Simulation summary

| formula | symmetry | case | method | remark | result |
|---|---|---|---|---|---|
| Si0.5Ge0.5(100)-(2×1), with one Cl on each dimer atom | - | C atom (in CH3; bonded to 3 H, and to Ge of the surface) of reacted AlMe2(OiPr) (split into C4H10AlClO (with Cl from the slab, with no bond to the surface) and CH3 (on Ge)), coverage 0.82 per nm² | HSE06 ΔSCF on r²SCAN+rVV10 geometries | its lab check passed, but had no case like this; one random arrangement of the alloy; other products may be lower | C 1s core ionization energy (relative to the vacuum level of the surface with no adsorbate, calibrated using one experimental peak) 289.56 eV |
| Hf0.5Zr0.5O2 (polar orthorhombic, No. 29) doped with Al and P on 3.12% and 3.12% of the cation sites respectively | - | stress-free, one quasi-random Hf15Zr15AlPO64 cell | r²SCAN | not checked against measurements; uncertain, as one strain is very soft | bulk modulus K (VRH) 180 GPa; shear modulus (Voigt–Reuss–Hill average) 86 GPa |
| HfN | Fm-3m, #225 | Nb_i defect | optB86b-vdW on r²SCAN geometries | not checked against measurements | E_sol(Nb) vs. bulk Nb 11.06 eV |
| unsupported (001) nanosheet comprising 6 cationic layers of orthorhombic Pca21-Hf0.5Zr0.5O2 | - | polar axis c, Hf and Zr in alternate planes, with 1 HCl taken up on each face per 26 Å² cell, faces named by its polarization as cut | HSE06 on r²SCAN+rVV10 geometries | not checked against measurements; the film left that phase as it relaxed, and what it became depends on the search | slab energy in excess of the bulk crystal and free HCl at 0 K, divided by the total area of both surfaces 0.235 J/m2; energy above the monoclinic bulk (space group P21/c), with HCl referenced to the free molecule at 0 K 131.9 meV per cation |
| antiparallel bilayer of MgBr2 on SnSe2 with its upper layer shifted 5/6 of the cell's long diagonal from AbC CbA stacking | - | sites lettered from the bottom, anions in capitals, strained to a common lattice, AbC AcB is at 1/3 | r²SCAN+rVV10 | not checked against measurements | total energy minus that of the AbC AcB-stacked structure 37.30 meV per unit cell; vertical separation between the closest atomic planes of neighboring layers 3.649 Å; electrostatic potential jump from the vacuum below to the vacuum above 67.7 mV |
| rhombohedral LaAlO3 | R-3c | F on O's site next to interstitial H, charge 0, C1 symmetry, atom: the defect's H, with 1 Al, 1 F, 1 O and 2 La as neighbours | r²SCAN | - | largest eigenvalue of the on-site force-constant matrix (all other atoms held fixed) 7.76 eV/Å²; on-site force constant along the intermediate principal axis (all other atoms fixed) 6.93 eV/Å²; self-force constant along the softest principal axis with the rest of the lattice frozen 5.83 eV/Å²; harmonic zero-point energy difference (H minus D) 73 meV |
| amorphous Ga-Zn mixed oxide with a molar Ga-to-Zn ratio of 1:2 | - | O atom (bonded to 1 Ga and 3 Zn at 1.84 to 2.14 Å), defect-free, quenched sample 7 | r²SCAN | such values missed their lab check; a learned potential made the glass; the sign means little, as η is near 1 | C_Q (e²qQ/h) of ¹⁷O 3.82 MHz; electric field gradient asymmetry parameter 0.92 |
| amorphous In-Ga oxide (In:Ga = 1:5) | - | O atom (bonded to 3 Ga; 2.74 Å from the defect) at an O vacancy (charge +2; the missing O was bonded to 3 Ga; nearest metals Ga at 2.2 Å, Ga at 2.6 Å, Ga at 2.9 Å, Ga at 3.1 Å and Ga at 3.1 Å) | r²SCAN | not checked against measurements; a learned potential made the glass; without the cell's charged background, about 0.2 eV higher per unit of positive charge; with the core hole its sign may differ | O 1s binding energy shift without final-state effects, relative to the O average in the defect-free film 0.98 eV; initial-state O 1s core-level shift (CLS) from the same atom's binding energy in the pristine structure 0.39 eV |
| the reaction Al(N(CH3)2)(Me-amd)* → Al(N(CH3)2)* + Me-amd* on Al/Ru-terminated RuAl(110) | - | Me-amd: N,N'-dimethylacetamidinate | RPBE//rev-vdW-DF2 | - | intrinsic activation energy of the surface step, from the adsorbed reactant 0.94 eV |
| heavily doped InSb (F-43m) with 3.12% substitution of Sb by Ge ([Ge] = 4.5×10²⁰ cm⁻³) | - | periodic array of neutral dopants, at the undoped r2SCAN+rVV10 lattice, no spin-orbit coupling | LAK on r²SCAN geometries | not checked against measurements | doping-induced valence band edge shift (aligned at the host cores) 0.057 eV; unfolded weight at the valence band edge E_v 99 %; fraction of the valence band edge state on germanium 2.5 %; dopant-induced CB edge shift (host-core reference) 0.022 eV; CBM spectral weight 100 %; Ge contribution to the conduction band minimum 1.6 % |
| bare iridium (111) substrate | - | band of the bend of CH bonded to two C and Ir (mixed with the C-C stretch of CH bonded to two C and Ir; the highest in wavenumber of 5 such; 2 modes per cell) at the reacting site after the step RuCp2 → Ru(C5H5)* + C5H5*, 1.0 nm² cell | rev-vdW-DF2 | not checked against measurements; the product may have lower forms | infrared band strength per cell for out-of-plane polarisation 0.1 km/mol |
| bare m-HfO2(-111) surface | - | F atom (bonded to C; F-C 1.37 Å) of intact adsorbed hexafluorobutadiene, coverage 0.76 per nm² | HSE06 ΔSCF on r²SCAN+rVV10 geometries | its lab check passed, but had no case like this; at best metastable, as a reacted form is lower | F 1s core ionization energy (relative to the vacuum level of the surface with no adsorbate, calibrated using one experimental peak) 691.39 eV |
| the gas-phase dissociative electron attachment e⁻ + SeMePh → SePh + CH3⁻ | - | - | CCSD(T)//ωB97X-D3(BJ) | not checked against measurements | thermodynamic energy threshold E_thr at 0 K 2.47 eV |
| single magnesium atom on the (110) face of rhodium | - | - | r²SCAN+rVV10 | this method missed its lab check on metal adatoms; the slab's magnetism may be an artefact | adsorption energy relative to the free atom (negative = bound) -3.191 eV |
| perovskite BaTiO3 with 1 Mg for Ti and 1 O vacancy in 8 formula units | - | lowest arrangement found, stress-free, space group Cm, pseudocubic axes a ≤ b ≤ c | LDA | the same calculation in PBEsol on the r2SCAN+rVV10 structure missed its lab check | aa component of the electronic dielectric tensor 5.91; clamped-ion permittivity along the b axis 5.91; ε^∞_cc 5.69 |
| antiferrodistortive TiSrO3 | - | Cr_Ti defect, net spin 2 μB at charge 0 and 3 μB at charge -1 | HISS + one-dimensional multiphonon theory with HSE06 coupling | the carrier changes its orbital on the way; depends on the cell's size; may include a distortion of the host itself; such values missed their lab check badly, and real capture can be far faster | direct multiphonon-emission cross section for conduction-band electron capture at 300 K, q = 0 8.7e-19 cm² |
| amorphous Ga-Zn mixed oxide with a molar Ga-to-Zn ratio of 1:1 | - | metal atom (of those within 4 Å) whose 1s level changes most at an O vacancy (charge +2) | r²SCAN | such values missed their lab check; a learned potential made the glass; most sites include a lasting rearrangement of the glass | magnitude of the ⁶⁷Zn quadrupole coupling constant C_Q, averaged over 27 sites where the metal is Zn 32.7 MHz; lower end of the range of ⁶⁷Zn C_Q magnitudes across 27 sites occupied by zinc 9.3 MHz; greatest magnitude of C_Q = e²qQ/h for ⁶⁷Zn among 27 sites where the species is Zn 55.6 MHz; ⁶⁷Zn NQCC (C_Q) magnitude scatter (1σ, N = 27 Zn sites) 14.2 MHz; mean abs(C_Q) of ⁶⁷Zn over 7 sites coordinated by 3 O 51.9 MHz; mean abs(C_Q) of ⁶⁷Zn over 20 sites coordinated by 4 O 26.0 MHz |
| wurtzite AlN | P63mc, #186 | Os_Al defect, charge 0, spin 1/2, about Cs symmetry, nucleus: Al with 4 N at 1.85 to 1.89 Å, 3.26 Å from the atom with the most spin, mean of 2 alike | HSE06 | - | aluminum-27 nuclear quadrupole coupling eQV_zz/h -2.45 MHz; asymmetry parameter η 0.14; net unpaired spin inside the atomic Voronoi polyhedron 0.019 electrons; atomic s spin population ρ_s (PAW sphere) 0.003 electrons; p-projected spin magnetization within the atom's PAW sphere 0.004 electrons; d-orbital spin population in the atom's PAW sphere 0.004 electrons |
| heavily doped InSb (F-43m) with 3.12% substitution of In by Cd ([Cd] = 4.5×10²⁰ cm⁻³) | - | periodic array of neutral dopants, at the undoped r2SCAN+rVV10 lattice, no spin-orbit coupling | TASK on r²SCAN geometries | the same calculation in HSE06 missed its lab check | computed doping-induced band gap change between the host-like band edges 0.007 eV |
| low quartz (SiO2) | - | (Hf_Si + Na_i) complex, charge 0, spin 1/2, about C1 symmetry, nucleus: Hf with 4 O at 1.95 to 2.03 Å, part of the defect and with the most spin | r²SCAN on HSE06 geometries | hardly checked against measurements for such a metal; this charge is never the stable one; the orbital term is left out, and may be large; the isotropic part lacks core polarization | Hf-177 isotropic HFCC 664 MHz; ¹⁷⁷Hf dipolar HFC A_dip (A∥ = A_iso + 2A_dip) 4.47 MHz |
| OH-terminated m-ZrO2(-111) (4.5 bridging OH nm⁻²) | - | surface Zr atom (bonded to 6 O, and to N of the adsorbate; 1.3 Å below the adsorbate-free surface's top heavy atom) beside intact adsorbed benzotriazole, coverage 0.75 per nm² | r²SCAN on r²SCAN+rVV10 geometries | at best metastable, as a reacted form is lower; a bond of the surface opens | ground-state q_Bader(Zr) 2.67 e; Bader charge on Zr in the core-hole state, including the charge of the hole 2.71 e |
| H interstitial near the interface of fully strained In0.5Ga0.5As on InP(001) | - | 3.4 Å into the InP from interface 1, bonded to 1 P at charge +1, bonded to 1 In at charge -1 | HSE06 | one site in one model; one charge is only metastable; its depth differs with its charge; this method missed its lab check; includes rebonding | vertical charge transition level above the In0.5Ga0.5As VBM (charge 0 → -1) 1.27 eV; E_rel (q: 0 → -1, after the vertical transition) 0.73 eV; offset ΔQ of the potential energy minima in the configuration coordinate diagram, 0/-1 7.8 amu^½ Å |
| clean Si(111)-2×2 with adatoms | - | band of the rock of SiH3 bonded to Si (4 modes per cell) at the reacting site after the step Si2H6(g) → SiH3* + SiH3* (at an adatom and the nearest rest atom (bare Si and bare Si)), 1.5 nm² cell | rev-vdW-DF2 | not checked against measurements; the product may have lower forms | infrared band strength per cell for out-of-plane polarisation 0.0 km/mol |
| oxygen-vacancy–nitrogen complex near the interface of an amorphous Al2O3 film on amorphous InGaZnO4 | - | 0.2 Å into the amorphous InGaZnO4 from interface 1 | r²SCAN | one site in one model; a metastable level in HSE06; the glass itself may hold the carrier; the defect moves or rebonds away from this site; includes a wider rearrangement of the stack; the same calculation in HSE06 missed its lab check | (+3/+2) charge transition level above the a-InGaZnO4 VBM 0.74 eV |